RuO4 adsorbed on α-cristobalite SiO2(101) with 2.4 OSiMe3 and 2.4 OH per nm², coverage 0.61 per nm², intact | RPBE-D3//r²SCAN+rVV10 (remark: not checked against measurements; one of several forms of this termination; at best metastable, as a reacted form is lower in r2SCAN+rVV10) | binding energy to the surface (negative if bound): -0.51 eV